Ag4Zn2InGa (space group Cmmm), +0.75% uniaxial strain along [001] by PBEsol (remark: without LO-TO splitting) → highest optical phonon frequency at Γ 177 1/cm